* SnCuAu4Mg2(10-10) (R-3m, no. 166), 6.6 Å thick film: PBEsol calculated band gap E_g 0.00 eV
* Al5NiCo2Ru2(010) (Amm2, no. 38), 6.1 Å thick film: HSE06 calculated band gap E_g 0.00 eV
* Ir3Co3Ti2 (R-3m, no. 166): HSE06 calculated band gap E_g 0.00 eV
* GeSb2Te4(10-11) (R-3m, no. 166), 7.3 Å thick film: LDA calculated band gap E_g 0.00 eV
* Ru2BaBP(100) (I4mm, no. 107), 4.0 Å thick film: TM calculated band gap E_g 0.00 eV
* NbTaZr2Se4Te4 (C2/m, no. 12): optB88-vdW calculated band gap E_g 0.00 eV
* Pb2Rh2TiHfLi2 (P-4m2, no. 115): HSE06 calculated band gap E_g 1.50 eV
* CaHOF(100) (Pmn2_1, no. 31), 7.0 Å thick film: HSE06 calculated band gap E_g 5.90 eV
* MoTaN2 (P-3m1, no. 164): PBEsol calculated band gap E_g 0.00 eV
* CaBi2O4 (Fdd2), (110) surface, 8.2 Å film: HSE06 calculated band gap E_g 2.66 eV
* Ag7Au3(100) (C2/m, no. 12), 7.9 Å thick film: HSE06 calculated band gap E_g 0.00 eV
* SnGaMg4(101) (P4/mmm, no. 123), 3.8 Å thick film: HSE06 calculated band gap E_g 0.00 eV